DFT-HSE06 predicts that tetragonal (P42/nmc) ZrO2 with La on 6.25% of the cation sites, Sc on 6.25% of the cation sites and compensating vacancies on 3.12% of the O sites (stress-free, one quasi-random Zr28La2Sc2O62 cell) (remark: not checked against measurements; the tetragonal cell is distorted, and is tetragonal only on average) has a smallest of the three pseudocubic lattice parameters of 5.112 Å, an intermediate axis length of the pseudocubic unit cell of 5.121 Å and a longest pseudocubic lattice constant of 5.197 Å.
DFT-r2SCAN predicts that Mg-doped antipolar orthorhombic Pbca Hf0.5Zr0.5O2 with 6.25% Mg on the cation sites and 3.12% charge-compensating O vacancies on the O sites (on a (001) polar-phase template at 0% epitaxial strain, in its own energetically favored orientation, one Hf15Zr15Mg2O62 quasirandom configuration) (remark: not checked against measurements) has a smallest of the three pseudocubic lattice parameters of 5.056 Å, an intermediate axis length of the pseudocubic unit cell of 5.086 Å and a longest pseudocubic lattice constant of 5.236 Å.
DFT (LDA) predicts that antipolar orthorhombic Pbca ZrO2 (on a (011) polar-phase template at +2% epitaxial strain, each phase in its own minimum-energy orientation) (remark: not checked against measurements) has a smallest of the three pseudocubic lattice parameters of 4.990 Å, an intermediate axis length of the pseudocubic unit cell of 5.050 Å and a longest pseudocubic lattice constant of 5.318 Å.
DFT (LDA) predicts that Ce-doped polar orthorhombic ZrO2 (Pca2₁) with Ce on 6.25% of cation sites (on a (001) polar-phase template at +3% epitaxial strain, in its own energetically favored orientation, one Zr30Ce2O64 quasirandom configuration) (remark: not checked against measurements) has a smallest of the three pseudocubic lattice parameters of 4.935 Å, an intermediate axis length of the pseudocubic unit cell of 5.195 Å and a longest pseudocubic lattice constant of 5.386 Å.
DFT-r2SCAN predicts that vanadium- and nitrogen-doped tetragonal ZrO2 (space group P42/nmc) with V on 6.25% of the cation sites and N on 3.12% of the anion sites (no applied stress, one SQS realization with cell contents Zr30V2O62N2) (remark: not checked against measurements) has a smallest of the three pseudocubic lattice parameters of 5.084 Å, an intermediate axis length of the pseudocubic unit cell of 5.088 Å and a longest pseudocubic lattice constant of 5.240 Å.
r2SCAN+rVV10 predicts that Ba-doped antipolar orthorhombic Pbca Hf0.5Zr0.5O2 with 3.12% Ba on the cation sites and 1.56% charge-compensating O vacancies on the O sites (on a (001) polar-phase template at +1% epitaxial strain, in its own energetically favored orientation, one Zr16Hf15BaO63 quasirandom configuration) (remark: not checked against measurements) has a smallest of the three pseudocubic lattice parameters of 4.992 Å, an intermediate axis length of the pseudocubic unit cell of 5.093 Å and a longest pseudocubic lattice constant of 5.325 Å.
r2SCAN+rVV10 gives non-polar orthorhombic (Pbcn) Hf0.5Zr0.5O2 with Sn on 6.25% of the cation sites (clamped to the polar phase's (001) plane at 0% biaxial strain, in its own lowest orientation, one quasi-random Hf15Zr15Sn2O64 cell) (remark: not checked against measurements) a smallest of the three pseudocubic lattice parameters of 5.036 Å, an intermediate axis length of the pseudocubic unit cell of 5.255 Å and a longest pseudocubic lattice constant of 5.600 Å.
r2SCAN+rVV10 predicts that antipolar orthorhombic (Pbca) Hf0.25Zr0.75O2 with Ca on 3.12% of the cation sites and compensating vacancies on 1.56% of the O sites (stress-free, one quasi-random Zr24Hf7CaO63 cell) (remark: not checked against measurements) has a smallest of the three pseudocubic lattice parameters of 5.027 Å, an intermediate axis length of the pseudocubic unit cell of 5.097 Å and a longest pseudocubic lattice constant of 5.256 Å.
DFT-PBEsol predicts that aluminum- and chlorine-doped tetragonal Hf0.5Zr0.5O2 (space group P42/nmc) with Al on 6.25% of the cation sites and Cl on 3.12% of the anion sites (no applied stress, one SQS realization with cell contents Hf15Zr15Al2O62Cl2) (remark: not checked against measurements) has a smallest of the three pseudocubic lattice parameters of 5.082 Å, an intermediate axis length of the pseudocubic unit cell of 5.086 Å and a longest pseudocubic lattice constant of 5.229 Å.
DFT (LDA) gives P21/c HfO2 with N and H substituting for 1.56% and 1.56% of the anions respectively (relaxed lattice, Hf32O62NH simulation cell) (remark: not checked against measurements) a smallest of the three pseudocubic lattice parameters of 5.054 Å, an intermediate axis length of the pseudocubic unit cell of 5.135 Å and a longest pseudocubic lattice constant of 5.222 Å.
DFT-r2SCAN gives co-substituted antipolar Pbca-ZrO2 with Y at a cation fraction of 3.12% and Cl at an anion fraction of 1.56% (no applied stress, one SQS realization with cell contents Zr31YO63Cl) (remark: not checked against measurements) a smallest of the three pseudocubic lattice parameters of 5.073 Å, an intermediate axis length of the pseudocubic unit cell of 5.121 Å and a longest pseudocubic lattice constant of 5.291 Å.
r2SCAN+rVV10 predicts that ZrO2 + 6.25 at.% Al + 6.25 at.% V (cation basis), orthorhombic Pbca, antipolar (no applied stress, one SQS realization with cell contents Zr28Al2V2O64) (remark: not checked against measurements) has a smallest of the three pseudocubic lattice parameters of 4.979 Å, an intermediate axis length of the pseudocubic unit cell of 5.053 Å and a longest pseudocubic lattice constant of 5.210 Å.
DFT-r2SCAN predicts that tetragonal P42/nmc Hf0.25Zr0.75O2 with Mg substituting 6.25% of the cation sites and charge-compensating vacancies on 3.12% of the O sites (no applied stress, one SQS realization with cell contents Zr23Hf7Mg2O62) (remark: not checked against measurements; the tetragonal cell has distorted in this method) has a smallest of the three pseudocubic lattice parameters of 5.093 Å, an intermediate axis length of the pseudocubic unit cell of 5.097 Å and a longest pseudocubic lattice constant of 5.179 Å.
DFT-r2SCAN predicts that (Al, H)-codoped Pbcn HfO2 with 3.12% of the cations replaced by Al and 1.56% of the anions by H (no applied stress, one SQS realization with cell contents Hf31AlO63H) (remark: not checked against measurements) has a smallest of the three pseudocubic lattice parameters of 4.899 Å, an intermediate axis length of the pseudocubic unit cell of 5.205 Å and a longest pseudocubic lattice constant of 5.725 Å.
DFT-PBEsol predicts that antipolar orthorhombic Pbca Hf0.25Zr0.75O2 with a silicon cation fraction of 6.25% (no applied stress, one SQS realization with cell contents Zr23Hf7Si2O64) (remark: not checked against measurements) has a smallest of the three pseudocubic lattice parameters of 4.998 Å, an intermediate axis length of the pseudocubic unit cell of 5.061 Å and a longest pseudocubic lattice constant of 5.201 Å.
r2SCAN+rVV10 gives antipolar orthorhombic (Pbca) ZrO2 with Nd on 6.25% of the cation sites and compensating vacancies on 1.56% of the O sites (clamped to the polar phase's (111) plane at +2% biaxial strain, in its own lowest orientation, one quasi-random Zr30Nd2O63 cell) (remark: not checked against measurements) a smallest of the three pseudocubic lattice parameters of 5.107 Å, an intermediate axis length of the pseudocubic unit cell of 5.155 Å and a longest pseudocubic lattice constant of 5.320 Å.
DFT-PBEsol predicts that Y-doped antipolar orthorhombic Pbca ZrO2 with 12.5% Y on the cation sites and 3.12% charge-compensating O vacancies on the O sites (on a (111) polar-phase template at +2% epitaxial strain, in its own energetically favored orientation, one Zr28Y4O62 quasirandom configuration) (remark: not checked against measurements) has a smallest of the three pseudocubic lattice parameters of 5.118 Å, an intermediate axis length of the pseudocubic unit cell of 5.173 Å and a longest pseudocubic lattice constant of 5.278 Å.
r2SCAN+rVV10 predicts that polar orthorhombic (Pca21) ZrO2 with uncompensated vacancies on 3.12% of the O sites (clamped to the polar phase's (001) plane at +2% biaxial strain, in its own lowest orientation, Zr32O62 cell) (remark: not checked against measurements) has a smallest of the three pseudocubic lattice parameters of 4.993 Å, an intermediate axis length of the pseudocubic unit cell of 5.164 Å and a longest pseudocubic lattice constant of 5.374 Å.
DFT-HSE06 predicts that Y,Ge-codoped t-HfO2 (P42/nmc) with 12.5% Y and 6.25% Ge on the cation sublattice and 3.12% of O sites vacant for charge compensation (no applied stress, one SQS realization with cell contents Hf26Y4Ge2O62) (remark: not checked against measurements; the tetragonal cell is distorted, and is tetragonal only on average) has a smallest of the three pseudocubic lattice parameters of 5.092 Å, an intermediate axis length of the pseudocubic unit cell of 5.121 Å and a longest pseudocubic lattice constant of 5.135 Å.
DFT-HSE06 gives tetragonal P42/nmc Hf0.25Zr0.75O2 with Ca substituting 6.25% of the cation sites and charge-compensating vacancies on 3.12% of the O sites (no applied stress, one SQS realization with cell contents Zr23Hf7Ca2O62) (remark: not checked against measurements; the tetragonal cell is distorted, and is tetragonal only on average) a smallest of the three pseudocubic lattice parameters of 5.109 Å, an intermediate axis length of the pseudocubic unit cell of 5.113 Å and a longest pseudocubic lattice constant of 5.164 Å.
DFT-r2SCAN predicts that tetragonal (P42/nmc) Hf0.75Zr0.25O2 doped with 6.25 at.% Ti (cation basis) (no applied stress, one SQS realization with cell contents Hf23Zr7Ti2O64) (remark: not checked against measurements) has a smallest of the three pseudocubic lattice parameters of 5.062 Å, an intermediate axis length of the pseudocubic unit cell of 5.065 Å and a longest pseudocubic lattice constant of 5.220 Å.
DFT-PBEsol predicts that Hf0.5Zr0.5O2 + 12.5 at.% La + 6.25 at.% W (cation basis), orthorhombic Pbca, antipolar (no applied stress, one SQS realization with cell contents Hf13Zr13La4W2O64) (remark: not checked against measurements) has a smallest of the three pseudocubic lattice parameters of 5.092 Å, an intermediate axis length of the pseudocubic unit cell of 5.132 Å and a longest pseudocubic lattice constant of 5.289 Å.
DFT-r2SCAN gives Pbcn-phase HfO2 with Ba and Ta substituting 3.12% and 6.25% of the cations, respectively (no applied stress, one SQS realization with cell contents Hf29Ta2BaO64) (remark: not checked against measurements) a smallest of the three pseudocubic lattice parameters of 4.919 Å, an intermediate axis length of the pseudocubic unit cell of 5.228 Å and a longest pseudocubic lattice constant of 5.738 Å.
r2SCAN+rVV10 predicts that tetragonal P42/nmc ZrO2 with Si and Ti substituting 3.12% and 3.12% of the cations, respectively (no applied stress, one SQS realization with cell contents Zr30SiTiO64) (remark: not checked against measurements) has a smallest of the three pseudocubic lattice parameters of 5.068 Å, an intermediate axis length of the pseudocubic unit cell of 5.071 Å and a longest pseudocubic lattice constant of 5.209 Å.